{"formula": "Al12Mo12O35N", "sg": "Cm, monoclinic", "xc": "r2SCAN+U", "shear modulus [GPa]": 61, "Young's modulus [GPa]": 158}